{"formula": "monoclinic HfO2", "sg": "P21/c", "case": "Fe interstitial, in its lowest form at each charge", "xc": "HSE06", "remark": "not checked against measurements", "transition level above valence band (+3/+2) [eV]": 1.80, "pressure coefficient of the transition level's height above the valence band (+3/+2) [meV/GPa]": -4, "pressure coefficient of the transition level's depth below the conduction band (+3/+2) [meV/GPa]": 5}
{"formula": "excess Ir atom in non-crystalline Y2Si2O7", "case": "charge +2, mean over cells' lowest sites", "xc": "r²SCAN", "remark": "a learned potential made the glass", "Bader charge of Ir [e]": 0.93, "net spin moment [μB]": 1}
{"formula": "monoclinic ZrO2, space group P21/c, with Sr on 3.12% and Nb on 6.25% of cation sites", "case": "stress-free, one quasi-random Zr29Nb2SrO64 cell", "xc": "r²SCAN", "remark": "not checked against measurements", "mean optical permittivity": 4.92}
{"formula": "3C-GaP", "case": "Ag incorporated on the Ga sublattice, in its lowest form at each charge", "xc": "r²SCAN", "remark": "not checked against measurements", "relaxation volume (charge -2, Fermi level at the valence band top) [Å³]": 4.9, "relaxation volume (charge -2, Fermi level at the conduction band bottom) [Å³]": 11.0, "slope of the formation energy with tensile biaxial strain in the (001) plane (charge -2, Fermi level at the valence band top) [meV/%]": -31, "slope of the formation energy with tensile strain under uniaxial stress along [110] (charge -2, Fermi level at the valence band top) [meV/%]": -15}
{"formula": "amorphous In-Ga-Zn-O (In:Ga:Zn = 3:2:1)", "case": "O atom (neighbours Ga at 1.82 Å (which has 4 O), In at 2.11 Å (5 O), In at 2.12 Å (6 O); 2.75 Å from the defect) at an O vacancy (charge +2; the missing O was bonded to 1 In and 2 Ga; nearest metals In at 2.2 Å, Ga at 2.4 Å, Ga at 3.2 Å, In at 3.7 Å and Ga at 3.8 Å), 1 eV broadening, energy scale calibrated to ZnO's measured peak", "xc": "r²SCAN with half a core hole", "remark": "such values missed their lab check; a learned potential made the glass", "onset of the O K-edge absorption (where the cross-section reaches 0.25 Mb) [eV]": 531.82, "centroid of the O K-edge absorption (over 528 to 548 eV) [eV]": 538.71, "peak energy of the O K-edge absorption (1st of 3 peaks) [eV]": 534.2, "peak energy of the O K-edge absorption (2nd of 3 peaks) [eV]": 535.9, "peak energy of the O K-edge absorption (3rd of 3 peaks) [eV]": 541.0}
{"formula": "Hf0.25Zr0.75O2 (polar orthorhombic Pca2₁) doped with Al on 6.25% of the cation sublattice and charge-balanced by vacancies on 1.56% of O sites", "case": "stress-free, one quasi-random Zr23Hf7Al2O63 cell, single domain, axis 1 the long one and 3 along the polarization as counted from fluorite", "xc": "LDA", "remark": "not checked against measurements", "piezoelectric constant d31 [pm/V]": -3.0, "piezoelectric constant d32 [pm/V]": -2.9, "piezoelectric constant d15 [pm/V]": -6.0, "piezoelectric constant d24 [pm/V]": 15.1}
{"formula": "t-Hf0.75Zr0.25O2:Mg (P42/nmc) with 3.12% Mg on the cation sublattice and 1.56% charge-compensating V_O on the O sublattice", "case": "stress-free, one quasi-random Hf23Zr8MgO63 cell", "xc": "r²SCAN+rVV10", "mean Bader charge of Mg [e]": 1.77, "mean Bader charge of Hf [e]": 2.74, "mean Bader charge of Zr [e]": 2.70, "mean Bader charge of O [e]": -1.37}
{"formula": "4H-SiC", "sg": "P63mc", "case": "Ge on Si's site next to Ti on Si's site, 4H polytype, charge 0, on the Si site with 4 C at 1.89 to 1.90 Å and the Si site with 4 C at 1.88 to 1.89 Å", "xc": "r²SCAN", "Bader charge of C (one atom 1.2 Å from the defect's centre) [e]": -2.23, "Bader charge of C (mean over 2 atoms 2.5 Å from the defect's centre, the lower in value of 2 sorts there) [e]": -2.55, "Bader charge of C (mean over 2 atoms 2.5 Å from the defect's centre, the higher in value of 2 sorts there) [e]": -2.47, "Bader charge of C (one atom 3.4 Å from the defect's centre, the lower in value of 2 sorts there) [e]": -2.55, "Bader charge of C (one atom 3.4 Å from the defect's centre, the higher in value of 2 sorts there) [e]": -2.46, "Bader charge of Si (one atom 3.5 Å from the defect's centre) [e]": 2.77}
{"formula": "unsupported (01-11) film of hexagonal (P-3m1) La2O3, 6 cation layers thick", "case": "indexed on a 3.9 × 3.9 × 6.1 Å cell, at +2% biaxial strain, bare", "xc": "HSE06 on r²SCAN+rVV10 geometries", "remark": "this method missed its lab check; the k-mesh can miss a band edge", "ionisation energy (from the bulk band edge, mean of both faces) [eV]": 5.71}
{"formula": "short-circuited Pt(111)/wurtzite AlN(0001)/Pt(111) capacitor", "case": "8 cation planes thick, fcc Pt strained to fit the film, single domain, with 1/3 F added for each outermost cation at its top interface, polarized away from the top interface", "xc": "RPBE on r²SCAN+rVV10 geometries", "remark": "the same calculation in HSE06 missed its lab check; an interface reacted", "electron barrier (interface that the polarization points away from) [eV]": 2.64, "electron barrier (interface that the polarization points toward) [eV]": 3.08, "hole barrier (interface that the polarization points away from) [eV]": 1.71, "hole barrier (interface that the polarization points toward) [eV]": 1.27}
{"formula": "rutile TiO2, clean (110) surface", "case": "ordered monolayer of the phosphonic acid C10H6F17O3P (R-PO(OH)2 → RPO3H* + H*, R = 1H,1H,2H,2H-perfluorodecyl, H* on a surface anion), 2.61 molecules per nm², 1 per cell", "xc": "r²SCAN+rVV10 on rev-vdW-DF2 geometries", "remark": "this kind of calculation missed its lab check; sensitive to the slab's thickness; such changes were mostly too negative", "change in work function on coating (the step in the vacuum level, with no band bending) [eV]": 0.27}
{"formula": "amorphous ternary oxide containing indium and gallium in a mole ratio of 3 to 1", "case": "In atom (bonded to 5 O; 2.77 Å from the defect) at interstitial H (charge -1; as a hydroxyl; nearest metals In at 2.5 Å, In at 2.6 Å, In at 2.8 Å, In at 3.0 Å and In at 3.3 Å)", "xc": "LAK on r²SCAN geometries", "remark": "such values missed their lab check, which had only other elements; a learned potential made the glass; it may ionize in a larger cell; metals trap two of the electrons, and in HSE06 such forms are almost never as stable as charge +1", "quadrupole coupling C_Q of ¹¹⁵In [MHz]": -250}
{"formula": "ferroelectric o-phase (Pca21) ZrO2 (001) layer between two grounded Ti-terminated TiN (111) contacts", "case": "8 cation planes thick, rock-salt TiN strained to fit the film, abrupt single-domain model, polarization counted from cubic fluorite, with 1/2 O removed for each outermost cation at its top interface, polarized toward the top interface, planes counted from the interface that the polarization points away from", "xc": "r²SCAN+rVV10", "remark": "not checked against measurements", "mean cation Bader charge in cation plane 7 [e]": 2.63, "mean cation Bader charge in cation plane 8 [e]": 1.61}
{"formula": "V_O + 2F defect close to the SiO2/GaN(1-100) interface", "case": "0.7 Å into the amorphous SiO2 from interface 1", "xc": "HSE06", "remark": "one site in one model; not checked against measurements", "passivation reaction energy (negative if exothermic) exchanging atoms with F2 molecules (Fermi level at mid-gap of GaN) [eV]": -7.70, "passivation reaction energy (negative if exothermic) from 2 HF, releasing H2 (Fermi level at mid-gap of GaN) [eV]": -1.89}
{"formula": "regular Si-O bond in the near-interface region of SiO2 on the (001) surface of Si0.75Ge0.25 strained to Si", "case": "0.8 Å into the amorphous SiO2 from interface 1, total charge 0, reaction: Si-O + HF → Si-F + H-O", "xc": "HSE06 + transition-state theory with a kT/h prefactor", "remark": "one path at one site in one model; not checked against measurements", "log10 of the zero-point-corrected forward rate per second (at 125 °C)": -7.7, "log10 of the zero-point-corrected forward rate per second (at 400 °C)": 1.0, "log10 of the zero-point-corrected reverse rate per second (at 125 °C)": 9.3, "log10 of the zero-point-corrected reverse rate per second (at 400 °C)": 11.0}
{"formula": "TS of the ligand exchange RuOF4(g) + AlH(CH3)2(g) → RuH(O)F3(g) + Al(CH3)2F(g)", "case": "singlet path", "xc": "ωB97X-D3(BJ)", "Ru-F distance (breaking bond) [Å]": 1.89, "Ru-F Mayer bond order (breaking bond)": 0.61, "Al-H distance (breaking bond) [Å]": 1.60, "Al-H Mayer bond order (breaking bond)": 0.94, "Ru-H distance (forming bond) [Å]": 3.81, "Ru-H Mayer bond order (forming bond)": 0.00}
{"formula": "an O vacancy with added F near the interface of Al2O3 on In0.5Ga0.5As(110)", "case": "0.3 Å into the amorphous Al2O3 from interface 1, the upper (110) face of In0.5Ga0.5As against Al2O3", "xc": "r²SCAN", "remark": "one site in one model; includes a wider rearrangement of the stack; not checked against measurements", "passivation reaction energy (negative if exothermic) exchanging atoms with F2 molecules (Fermi level at mid-gap of In0.5Ga0.5As) [eV]": -3.62, "passivation reaction energy (negative if exothermic) from HF, releasing 1/2 H2 (Fermi level at mid-gap of In0.5Ga0.5As) [eV]": -0.80}
{"formula": "amorphous In-Ga-Zn-O (In:Ga:Zn = 3:1:2)", "case": "Zn atom (bonded to 4 O; 2.64 Å from the defect) at interstitial H (charge -1; as a hydroxyl; nearest metals Zn at 2.6 Å, In at 2.8 Å, Ga at 2.8 Å, In at 2.8 Å and Zn at 2.9 Å)", "xc": "LAK on r²SCAN geometries", "remark": "such values missed their lab check; a learned potential made the glass; it may ionize in a larger cell; metals trap two of the electrons, and in HSE06 such forms are almost never as stable as charge +1", "quadrupole coupling C_Q of ⁶⁷Zn [MHz]": -27.9}
{"formula": "hexagonal AlN (layered, basal planes fixed flat) with site occupancies of 2.08% Hf (cation) and 2.08% C (anion)", "case": "stress-free, one quasi-random Al47HfCN47 cell", "xc": "r²SCAN+rVV10", "remark": "the same calculation in HSE06 missed its lab check", "calculated band gap (counting any defect levels) [eV]": 3.85}
{"formula": "amorphous In-Ga-Zn oxide (In:Ga:Zn = 2:1:3)", "case": "O atom (bonded to 2 In and 2 Zn; 3.08 Å from the defect) at an O vacancy holding two H (charge +2; as one H on metal and a hydroxyl; the missing O was bonded to 3 In and 1 Zn; nearest metals In at 2.0 Å, Zn at 2.3 Å, In at 2.4 Å, In at 2.8 Å and Zn at 2.8 Å)", "xc": "r²SCAN", "remark": "such values missed their lab check; a learned potential made the glass", "quadrupole coupling C_Q of ¹⁷O [MHz]": -2.27, "field-gradient asymmetry η": 0.15}
{"formula": "am-Ga2O3", "case": "O atom (neighbours Ga at 1.89 Å (which has 3 O), Ga at 1.91 Å (4 O), Ga at 1.92 Å (4 O); 3.58 Å from the defect) at an O vacancy holding one H (charge 0; as H on metal; the missing O was bonded to 4 Ga; nearest metals Ga at 1.7 Å, Ga at 2.2 Å, Ga at 2.2 Å, Ga at 2.3 Å and Ga at 3.4 Å)", "xc": "LAK on r²SCAN geometries", "remark": "not checked against measurements; a learned potential made the glass; this form is never the stable one in HSE06", "isotropic ¹⁷O hyperfine coupling [MHz]": -92.0, "principal ¹⁷O hyperfine value (smallest in size) [MHz]": -81.0, "principal ¹⁷O hyperfine value (middle in size) [MHz]": -81.0, "principal ¹⁷O hyperfine value (largest in size) [MHz]": -114}
{"formula": "Si(111)-2×2 with adatoms plus rest atoms, clean", "case": "O atom (in C2H4O2; bonded to C, and to Si of the surface) of reacted acetic acid (inserted into a surface Si-Si bond), coverage 0.65 per nm²", "xc": "r²SCAN ΔSCF on r²SCAN+rVV10 geometries", "remark": "not checked against measurements; the real surface's full reconstruction is left out; other products may be lower", "core-level O 1s binding-energy shift (relative to O bonded to C in gaseous AcOH) [eV]": -2.02, "initial-state part of the O 1s shift (relative to O bonded to C in gaseous AcOH) [eV]": 1.07, "final-state (screening) part of the O 1s shift (relative to O bonded to C in gaseous AcOH) [eV]": -3.09}
{"formula": "an N dangling bond (backed by two Si) with Se in place of the N near the interface of Si3N4 on the polar faces of GaN", "case": "2.5 Å into the amorphous Si3N4 from interface 2, the N face, (000-1), of GaN against Si3N4", "xc": "TASK", "remark": "one site in one model; the same calculation in HSE06 missed its lab check", "transition level above valence band of GaN (+1/0) [eV]": 1.14}
{"formula": "RhAl", "sg": "Pm-3m", "case": "vacancy-mediated Ir diffusion, starting from Ir on Al's site and a vacancy of Al, whose lowest pair has Ir moved to Rh's site", "xc": "r²SCAN", "Bader charge of Ir (at the transition state) [e]": -0.68, "magnetic moment of Ir (at the transition state) [μB]": 0, "relaxation volume (at the transition state) [Å³]": 4.0, "shortest Ir-Rh distance (at the transition state) [Å]": 2.62, "shortest Ir-Al distance (at the transition state) [Å]": 2.69}
{"formula": "t-ZrO2:La (P42/nmc) with 6.25% La on the cation sublattice and 1.56% charge-compensating V_O on the O sublattice", "case": "clamped to the polar phase's (111) plane at +1% biaxial strain, in its own lowest orientation, one quasi-random Zr30La2O63 cell", "xc": "LDA", "remark": "the same calculation in r2SCAN+rVV10 missed its lab check", "energy relative to the polar Pca21 film [meV per formula unit]": -12.1}
{"formula": "ZB GaAs", "case": "As vacancy neighboring Si incorporated on the As sublattice, charge +1, spin 1/2, about Cs symmetry, nucleus: Si with 4 Ga at 2.35 to 2.42 Å, part of the defect, 6.15 Å from the atom with the most spin", "xc": "PBEsol on HSE06 geometries", "remark": "this charge is never the stable one; the isotropic part lacks core polarization", "isotropic ²⁹Si hyperfine coupling a [MHz]": 1.00, "axial ²⁹Si hyperfine coupling b (A∥ = a + 2b) [MHz]": -0.11}
{"formula": "aqueous species Ir(C6H5N3)(OH)(H2O)4²⁺", "case": "octahedral, singlet, ligand bound by 1 ring N, protonated at ring N; ligand, in any protonation state: benzotriazole", "xc": "B3LYP-D4/C-PCM with 12 explicit outer waters", "mean bond length from Ir to the ligand's ring N [Å]": 2.014, "mean bond length from Ir to hydroxide [Å]": 2.037, "mean bond length from Ir to water [Å]": 2.083, "number of hydrogen bonds donated to the outer waters": 9, "number of hydrogen bonds accepted from the outer waters": 3}
{"formula": "V_O defect in the interface region of Al2SiO5 on GaN(0001)", "case": "2.4 Å into the amorphous Al2SiO5 from interface 1, the Ga face, (0001), of GaN against Al2SiO5, total charge 0, reaction: Si-Si + H2 → Si-H + H-Si", "xc": "HSE06", "remark": "one path at one site in one model; the reactants have a lower arrangement; not checked against measurements", "forward barrier [eV]": 0.64, "reaction energy (final less initial state) [eV]": -2.03}
{"formula": "O vacancy with 2 H atoms added near the interface between orthorhombic HfO2(100) and amorphous SiO2", "case": "0.7 Å into the orthorhombic HfO2 from interface 1", "xc": "HSE06", "remark": "one site in one model; not checked against measurements", "binding energy (positive if bound) relative to 2 free H atoms (charge +1 before and after) [eV]": 4.66, "binding energy (positive if bound) relative to 2 free H atoms (charge 0 before and after) [eV]": 5.88, "binding energy (positive if bound) relative to 2 free H atoms (Fermi level at the CBM of orthorhombic HfO2) [eV]": 6.21}
{"formula": "ZnF2 (110)", "case": "ligand transfer F* + HCOOH → HCOO* + HF, which hands HCOO to a top Zn atom (originally bonded to 5 F), 1.65 nm² cell", "xc": "r²SCAN+rVV10", "remark": "the product has a lower form", "zero-point correction to the reaction energy (from the separated reactants to the separated products) [eV]": -0.08}
{"formula": "SiHCl3 adsorbate on tetragonal WSi2(112) (Si termination) precovered with CO at 9.6 nm⁻²", "case": "1.24 nm² cell", "xc": "optB88-vdW//rev-vdW-DF2", "remark": "the same calculation in rev-vdW-DF2 missed its lab check on clean surfaces; the surface itself rearranges; the layer rearranges into a lower form than its reference; the layer has a lower arrangement that the search missed; the search may have missed a lower arrangement of the layer; may include a further rebuilding of the surface; the layer is metastable", "adsorption energy (negative if bound) [eV]": -0.61, "change in adsorption energy from the clean surface (positive if weaker) [eV]": -0.11}
{"formula": "(0001) surface of α-quartz (SiO2) with 9.7 geminal silanol groups per nm²", "case": "surface Si atom (bonded to 3 O, and to S of the adsorbate; 1.0 Å below the adsorbate-free surface's top heavy atom) beside reacted atomic S (turned into HOS (with OH from the slab, on Si)), coverage 0.70 per nm²", "xc": "r²SCAN ΔSCF on r²SCAN+rVV10 geometries", "remark": "its lab check passed, but had no case like this; other products may be lower", "core-level Si 2p3/2 binding energy (from the vacuum level of the adsorbate-free surface, calibrated to one measured line) [eV]": 108.24, "core-level Si 2p3/2 binding-energy shift (relative to the substrate's own line) [eV]": -0.45, "initial-state part of the Si 2p3/2 shift (relative to the substrate's own line) [eV]": -0.17, "final-state (screening) part of the Si 2p3/2 shift (relative to the substrate's own line) [eV]": -0.28}